MgHg2Zn2S5 in C2221 / HSE06 hybrid DFT / formation enthalpy: -0.76 eV atom⁻¹